With DFT (PBEsol), we obtain for the band of the rock of CH3 bonded to N (mixed with the antisymmetric deformation of CH3 bonded to N; the highest in wavenumber of 3 such; 2 modes per cell) at the reacting site before the step O-Hf(C5H5)(NMe2)2* → O-HfH(C5H5)(NMe2)* + MeN=CH2 (earlier: HfCp(NMe2)3 binds at O-H and loses NMe2 as HNMe2) on α-cristobalite SiO2(101) with 4.9 single silanols per nm² (1.6 nm² cell) (remark: not checked against measurements; rough, from few k-points) an in-plane IR intensity per cell (x + y) of 44 km/mol.
Calculations on the band of the twist of CH2 bonded to C and N (mixed with the rock of CH3 bonded to C; the lower in wavenumber of 2 such; one mode per cell) at the reacting site after the step O-H* + Hf(NEtMe)4 → O-Hf(NEtMe)3* + HNEtMe on Si(100)-(2×1), with one OH and one H on each dimer, and every OH on the same side of the row (1.2 nm² cell) with DFT (PBEsol) (remark: not checked against measurements; the product may have lower forms) yield an absolute IR intensity A per cell (E-field perpendicular to the surface) of 0.0 km/mol.